LiGe2Br5 in Cm, (20-1) slab by r2SCAN+rVV10 => surface energy 0.2 J m⁻²
Ge5P6Se5 in Pm, (001) slab by r2SCAN+rVV10 => surface energy 0.2 J m⁻²
Mn3Bi2Sb in P63/mmc, (10-16) slab by r2SCAN meta-GGA => surface energy 0.6 J m⁻²
LiGa2 in Imma, (121) surface by r2SCAN meta-GGA => surface energy 0.8 J m⁻²
HfZrBe4 in P6/mmm, (10-12) slab by DFT (PBEsol) => surface energy 2.1 J m⁻²
AgGaGeSiP4 in I-4, (103) slab by r2SCAN meta-GGA => surface energy 0.8 J m⁻²
silica in C2, (11-3) slab by r2SCAN meta-GGA (remark: may be polar) => surface energy 2.2 J m⁻² [lab value: SiO2 (amorphous): mean surface energy 0.26 J/m² (siloxane (Si-O-Si) surface)]
Rb2TlP7 in P1, (120) slab by r2SCAN+rVV10 => surface energy 0.3 J m⁻²